Task: estimate the r²SCAN+rVV10 result for F/Nb(100) (single adatom).
Answer: distance to the nearest Nb atom (at its lowest site) 2.13 Å, height above the clean surface's outermost atom (at its lowest site) 1.69 Å, Bader charge (at its lowest site) -0.78 e and magnitude of its Hirshfeld spin moment (at its lowest site) 0.00 μB

Q: What does a collision-limit estimate on PBE0-D3(BJ) give for the gas-phase reaction TiCpCl3 → TiCl3 + Cp (remark: not checked against measurements)?
A: The log10 of an upper bound on the high-pressure rate constant in s⁻¹ (200 °C) is -13.3, the log10 of an upper bound on the high-pressure rate constant in s⁻¹ (300 °C) is -7.6 and the log10 of an upper bound on the high-pressure rate constant in s⁻¹ (400 °C) is -3.6.

Q: What does HSE give for Hf on Mo's site beside an adatom of H in free-standing monolayer 2H-MoSe2?
A: The most stable charge with Fermi level in mid gap is -1 e, the highest stable charge is 0.00 e and the lowest stable charge is -1 e.

Q: What does HISS + one-dimensional multiphonon theory with HSE06 coupling give for the (H_i + Si_C) complex in 4H-silicon carbide (k-type C site, M = 1 μB (q = 0), M = 0 μB (q = -1), metastable structure at q = 0) (remark: one charge is never the lowest (negative U); from an extrapolated curve; other routes probably dominate; such values missed their lab check badly, and real capture can be far faster)?
A: The direct multiphonon capture cross-section at 300 K (hole capture at charge -1) is 4.1e-22 cm².